Calculated properties

OFR2 run on Au2Si (Fm-3m), In substituting for Si, 1 in 16 finished: mean density of states in a window of roughly ±0.4 eV centred on E_F = 0.368 states/eV per atom
DFT (PBEsol) run on Ba2AuIn4Ge3 (No. 115), neutral indium antisite on the barium site (InBa), 30-atom supercell, referenced to the pure elements (remark: doubtful: it relaxed to a cell whose proportions differ from the given one's by over 8%) finished: formation energy = 2.44 eV
r²SCAN+rVV10 run on Y3SbO7 (No. 63), bismuth incorporated on the antimony sublattice (BiSb), on 1 of 4 sublattice sites finished: calculated largest gap near E_F = 2.634 eV, calculated energy gap between occupied and unoccupied states = 2.634 eV
LAK run on Sr2CuNiGeSi (Pmm2) finished: mean density of states in a window of roughly ±0.4 eV centred on E_F = 0.543 states/eV per atom
PBEsol+DMFT run on double perovskite Sr2GdRuO6 (remark: not the ground state) finished: maximum long-time d-shell magnetic moment in the paramagnetic phase = 2.415 μ_B, largest instantaneous d-shell magnetic moment = 2.719 μ_B
r2SCAN meta-GGA run on AuAgIn (P4/nmm), (001) surface, 8.7 Å film finished: surface energy σ = 0.85 J/m²
r2SCAN meta-GGA run on Na2NiO2 (No. 36), neutral oxygen vacancy (VO) (6-fold site), 30-atom supercell, referenced to the pure elements finished: formation energy = 4.34 eV
rVV10 run on Hf5S5Se3Te2 (Cm) finished: mean density of states in a window of roughly ±0.4 eV centred on E_F = 0.163 states/eV per atom
HSE06 hybrid DFT run on Mn3Ga4 (No. 166) finished: net spin moment = 1.50 Bohr magnetons per atom
WC run on ordered ZnS0.5Te0.5 (11-20) surface (No. 160), 4.0 Å slab finished: conduction band minimum below the vacuum level = 2.89 eV
r²SCAN+SOC run on Si11C (No. 115), germanium incorporated on the silicon sublattice (GeSi) (site 4 of 6), on 1 of 44 sublattice sites finished: mean density of states in a window of roughly ±0.4 eV centred on E_F = 0.045 states/eV per atom
N12 run on YPdNiIn (110) surface (No. 216), 7.0 Å slab finished: work function = 3.31 eV
HSE06 hybrid DFT run on InAl3As4 (Pmm2), Pb substituting for In, 1 in 4 finished: calculated largest gap near E_F = 0.974 eV, calculated energy gap between occupied and unoccupied states = 0.000 eV
DFT (PBEsol) run on Pd2NiAu3Sn6 (C2/m) finished: V/N = 20.3 Å³/atom
HSE06 hybrid DFT run on BeCd3Te4 (P-43m) finished: D_calc = 5.628 g/cm³, mean nearest-neighbour (NN) spacing = 2.616 Å, lattice constant a = 6.323 Å, avg. NN distance (Te) = 2.487 Å
DFT (PBEsol) run on YAsSe (010) surface (No. 62), 3.9 Å slab finished: IP = 5.10 eV
PET-OMat-S (machine-learned potential) run on La2NiGaSi2 (010) surface (No. 44), 4.2 Å slab finished: surface energy σ = 1.13 J/m²
r2SCAN meta-GGA run on Zn5HgTe6 (P31m) finished: CBM effective mass = 0.10 m_0
SevenNet-0 (machine-learned potential) run on Cs2RuO2Cl4 (I4/mmm) (remark: without LO-TO splitting) finished: highest optical phonon frequency at Γ = 829 cm^-1
rev-vdW-DF2 run on TaWSe4 (P-6m2) finished: mean density of states in a window of roughly ±0.4 eV centred on E_F = 0.391 states/eV per atom
PET-MAD-S 1.6 (machine-learned potential) run on In4GaAs5 (I-4), (100) surface, 9.5 Å film finished: surface energy σ = 0.90 J/m²
SG4 run on WRh8, (110) slab, ~11 Å slab cut parallel to the {100} planes of the cubic parent structure finished: mean density of states in a window of roughly ±0.2 eV centred on E_F = 1.203 states/eV per atom
r²SCAN+rVV10 run on Ga5Al2Sb7 (No. 160), neutral aluminum antisite on the antimony site (AlSb) (site 6 of 7), 42-atom supercell, referenced to the pure elements (remark: doubtful) finished: formation energy = 1.86 eV
HSE06 hybrid DFT run on AuAl (001) surface (No. 129), 10.5 Å slab finished: calculated energy gap = 0.00 eV; vs lab value: bulk AuAl (monoclinic B31, P21/m): band gap 0 eV (metallic, no gap)
DFT (PBEsol) run on CuO2Br (11-20) surface (No. 166), 7.9 Å slab finished: mean nearest-neighbour (NN) spacing = 1.932 Å, slab thickness d between the centres of the outermost atoms = 6.383 Å, min. internuclear distance = 1.857 Å
r2SCAN meta-GGA run on MgAl2O4 (Cmcm), Zr substituting for Mg, 1 in 6 (remark: doubtful) finished: ΔE_sub = 4.41 eV
r2SCAN meta-GGA run on Ag4GeSb3Te8 (No. 166), selenium incorporated on the tellurium sublattice (SeTe) (next to 3 Ag and 3 Sb), Se doping level: 12.5% finished: mean density of states in a window of roughly ±0.4 eV centred on E_F = 0.257 states/eV per atom
HSE06 hybrid DFT run on Nb2W6Mo3 (C2/m) (remark: doubtful: it includes the strain energy of another functional's geometry) finished: enthalpy of formation = -0.04 eV atom⁻¹
DFT-LDA run on rhombohedral WS2, two-dimensional crystal, 2-layer-thick film (remark: doubtful) finished: conduction band minimum below the vacuum level = 4.21 eV
HISS run on Cd2ZnSSe2 (110) surface (No. 36), 6.2 Å slab finished: calculated energy gap = 2.96 eV
r²SCAN+D3(BJ) run on ordered Hf0.75Ti0.25Se2 (No. 10), two-dimensional crystal, 1 layer thick finished: cleaving energy = 0.35 J/m²
r2SCAN meta-GGA run on BaPtSn3 (No. 107), neutral platinum vacancy (VPt), 25-site supercell finished: mean density of states in a window of roughly ±0.4 eV centred on E_F = 0.352 states/eV per atom